compound; system; method; remark; fluorine binding energy with respect to interstitial F 6.3 Å into amorphous InGaZnO₄ (positive = bound), Fermi level at the valence-band maximum of amorphous InGaZnO₄ [eV]
aluminum on the gallium site with added fluorine near the interface of a-Al₂O₃ on a-InGaZnO₄; 2.2 angstroms inside the InGaZnO₄ (amorphous) from interface 1; r2SCAN; "one site in one model; includes a wider rearrangement of the stack; not checked against measurements"; -1.20